Calculated properties

DFT-PBEsol predicts that a N-for-C substitution in ScZrSnC (scandium zirconium tin carbide) (P6̄m2, No. 187) (substitution level 1/8) has a DOS near E_F (about ±0.4 eV) of 0.333 states/eV per atom. DFT-PBEsol gives a neutral Rh vacancy in Rh-Cu compound Rh₂Cu (P3̄m1, No. 164) (27 atoms/cell) a DOS near E_F (about ±0.4 eV) of 1.216 states/eV per atom. DFT (LDA) predicts that a Cd-for-In substitution in Ni-In compound Ni₃In (Pm3̄m, No. 221) (substitution level 1/8) has a DOS near E_F (about ±0.4 eV) of 1.309 states/eV per atom, a spin polarisation of the electronic states near the Fermi level of -16.99 %, a total magnetization of the cell of 4.05 μB and a max. atomic spin moment m_s of 0.185 μB. DFT (LDA) gives a P-for-Sb substitution in CuSbSnS₄ (Imma, No. 74) (substitution level 1/4) a DOS near E_F (about ±0.4 eV) of 0.231 states/eV per atom.